{"compound": "tetragonal scandium aluminum nitride (ScAlN2)", "space_group": "P-4m2, tetragonal", "system": "at 6 GPa", "method": "r2SCAN", "relative volume change [%]": -3.193}
{"compound": "SrCa2O3", "space_group": "P-3m1", "system": "at 2 GPa", "method": "r2SCAN", "relative volume change [%]": -1.766}
{"compound": "tetragonal F2Xe", "space_group": "I4/mmm, tetragonal", "system": "at 4 GPa", "method": "HSE06+D3", "relative volume change [%]": -20.54}
{"compound": "rhombohedral Cl3GeH4N", "space_group": "R3, rhombohedral", "system": "at 0.5 GPa", "method": "HSE06+D3", "relative volume change [%]": -4.517}
{"compound": "rhombohedral Ge4SSeTe2", "space_group": "R3m, rhombohedral", "system": "at 1.5 GPa", "method": "r2SCAN", "relative volume change [%]": -4.387}
{"compound": "tetragonal Cl4Cs2F2Ge", "space_group": "I4/mmm, tetragonal", "system": "at 4 GPa", "method": "r2SCAN", "relative volume change [%]": -17.35}
{"compound": "rhombohedral scandium indium aluminum nitride (Sc2In2AlN5)", "space_group": "R3m, rhombohedral", "system": "at 8 GPa", "method": "r2SCAN", "relative volume change [%]": -3.460}
{"compound": "ClF", "space_group": "P21/c", "system": "at 1.5 GPa", "method": "HSE06+D3", "remark": "doubtful: two programs disagree under rVV10", "relative volume change [%]": -14.02}
{"compound": "NiAs-type AsTi", "space_group": "P63/mmc, hexagonal", "system": "at 8 GPa", "method": "r2SCAN", "relative volume change [%]": -5.610}
{"compound": "tetragonal Al2BGaN4", "space_group": "I-4, tetragonal", "system": "at 6 GPa", "method": "r2SCAN", "relative volume change [%]": -2.359}
{"compound": "Sc2SbBi", "space_group": "P63/mmc", "system": "at 2 GPa", "method": "r2SCAN", "relative volume change [%]": -2.804}
{"compound": "rhombohedral PSi", "space_group": "R-3m, rhombohedral", "system": "at 1.5 GPa", "method": "r²SCAN+D3(BJ)", "relative volume change [%]": -3.684}
{"compound": "rhombohedral intermetallic V3Mo2", "space_group": "R-3m, rhombohedral", "system": "at 3 GPa", "method": "r2SCAN", "relative volume change [%]": -1.300}
{"compound": "rhombohedral BN", "system": "at 1.5 GPa", "method": "r²SCAN+rVV10", "relative volume change [%]": -3.271}
{"compound": "scheelite-type MoO4Pb", "system": "at 9 GPa", "method": "r2SCAN", "relative volume change [%]": -9.288}
{"compound": "Mg4ZnO5", "space_group": "R-3m", "system": "at 6 GPa", "method": "r2SCAN", "relative volume change [%]": -3.149}
{"compound": "trigonal BInNP", "space_group": "P3m1, trigonal", "system": "at 2.5 GPa", "method": "HSE06", "relative volume change [%]": -1.663}
{"compound": "tetragonal B3N2P", "space_group": "I-4m2, tetragonal", "system": "at 12 GPa", "method": "r2SCAN", "relative volume change [%]": -3.960}
{"compound": "rhombohedral C5N4", "space_group": "R3c, rhombohedral", "system": "at 0.5 GPa", "method": "HSE06+D3", "relative volume change [%]": -5.394}
{"compound": "trigonal MoS2Se2V", "space_group": "P3m1, trigonal", "system": "at 1 GPa", "method": "r²SCAN+D3(BJ)", "relative volume change [%]": -2.143}
{"compound": "hexagonal intermetallic YZnGa", "space_group": "P63mc, hexagonal", "system": "at 12 GPa", "method": "r2SCAN", "relative volume change [%]": -11.12}
{"compound": "hexagonal Ca4ClIN2", "space_group": "P-6m2, hexagonal", "system": "at 2 GPa", "method": "HSE06", "relative volume change [%]": -3.188}
{"compound": "trigonal La2O2Se", "space_group": "P-3m1, trigonal", "system": "at 1 GPa", "method": "r2SCAN", "relative volume change [%]": -1.004}
{"compound": "hexagonal intermetallic MoRu2Ni", "space_group": "P-6m2, hexagonal", "system": "at 4.5 GPa", "method": "r2SCAN", "relative volume change [%]": -1.562}